First-principles data

[LAK on r²SCAN geometries] a-InGaZnO4 (cooling rate 3 K/ps), O atom (bonded to 1 In, 2 Ga and 1 Zn at 1.84 to 2.39 Å), pristine, quenched model 1 (remark: such values missed their lab check; a learned potential made the glass): quadrupole coupling C_Q of ¹⁷O = 3.08 MHz